r²SCAN+rVV10 gives the (221) surface of GaAgTeS (Cc, No. 9) a surface energy of 0.49 J/m². r2SCAN meta-GGA predicts that the (001) surface of AgCuS (silver copper sulfide) (Pnma, No. 62) (remark: perhaps lowered by a distortion) has a surface energy of 0.44 J/m². r2SCAN meta-GGA gives the (10-11) surface of hexagonal WC (P-6m2) a surface energy of 4.06 J/m². When WC (P-6m2) is measured, the mean surface energy is 2.8 J/m². r2SCAN meta-GGA gives the (10-12) surface of Ni3Ti2Ge (P63/mmc, No. 194) a surface energy of 2.06 J/m². r2SCAN meta-GGA predicts that the (011) surface of Mo2BeB (Amm2) has a surface energy of 3.62 J/m². r²SCAN+rVV10 gives the (01-12) surface of Zr5Ga2C3 (R-3m) a surface energy of 2.04 J/m². r2SCAN meta-GGA predicts that the (10-12) surface of GaHoGe (P63/mmc, No. 194) has a surface energy of 0.61 J/m². r²SCAN+rVV10 gives the (11-1) surface of C6ON4 (P21/c, No. 14) a surface energy of 0.16 J/m². r²SCAN+rVV10 predicts that the (10-1) surface of CuTiF6 (copper(II) hexafluorotitanate) (P-1, No. 2) has a surface energy of 0.37 J/m². r2SCAN meta-GGA predicts that the (001) surface of CuNd2CsSe4 (Cmcm, No. 63) has a surface energy of 0.39 J/m². r2SCAN meta-GGA gives the (110) surface of InNi4Gd (F-43m, No. 216) a surface energy of 1.70 J/m². r²SCAN+D4 gives the (12-31) surface of Nd3GaC3 (P63/m) a surface energy of 1.32 J/m². r2SCAN meta-GGA predicts that the (0001) surface of TiKIO6 (P312, No. 149) (remark: may be polar) has a surface energy of 0.93 J/m². r2SCAN meta-GGA predicts that the (001) surface of MoNbN (P4/nmm, No. 129) has a surface energy of 1.36 J/m². r2SCAN meta-GGA predicts that the (10-17) surface of CaSr4O5 (R-3m, No. 166) has a surface energy of 0.83 J/m². r2SCAN meta-GGA predicts that the (331) surface of Zn8Se7S (F-43m, No. 216) has a surface energy of 0.58 J/m².